crystal  symmetry  functional  polycrystalline shear modulus in the Voigt-Reuss-Hill approximation [GPa]  isotropic Young's modulus in the Voigt–Reuss–Hill (VRH) scheme [GPa]  isotropic Poisson ratio (VRH)  longitudinal wave velocity of the polycrystalline aggregate [km s⁻¹]  shear sound speed (polycrystalline) [km s⁻¹]  Debye temperature from elastic wave velocities [K]
Sc2InYN4  P2/m, #10  PET-OMAD-S (machine-learned potential)  114.3  283.4  0.240  7.514  4.396  629.1